Bis(ethylcyclopentadienyl)ruthenium adsorbed on a full inhibitor layer of butanethiol (bound by BuSH → C4H9S* + H*; 0.7 per nm²) on dehydrated surface of amorphous SiO2 bearing strained, exposed Si centers and 1.4 free OH groups per square nanometer (1.45 nm² cell, gas at 10 Pa) was studied in transition-state theory on ωB97M-V//r2SCAN+rVV10 (remark: not checked against measurements; one patch of a glass that a learned potential made; the slab has a lower form; with estimated vibrations), where its common logarithm of the fraction of sites occupied by the intact molecule at equilibrium at 250 °C, disregarding reactions equals -4.9. Within transition-state theory on optB88-vdW//r2SCAN+rVV10, tetrakis(ethylmethylamido)hafnium adsorbed on amorphous HfO2 surface with an OH density of 6.7 nm⁻² (1.19 nm² cell, gas at 10 Pa) (remark: not checked against measurements; crowded by its periodic images; includes a rearrangement of the surface; one patch of a glass that a learned potential made) is found to have a common logarithm of the fraction of sites occupied by the intact molecule at equilibrium at 250 °C, disregarding reactions of 0.0.